Compound & Space group & Method & Result \\
\hline
Cs2Np2O7 & C2/m & r2SCAN meta-GGA & computed band-gap energy 1.1 eV \\
tetragonal Fe$_{4}$OF$_{6}$ & P4$_{2}$/nmc, no. 137 & r²SCAN+U & energy above hull (E$_{hull}$) 64 meV/atom; mass density 4.72 g/cm^3 \\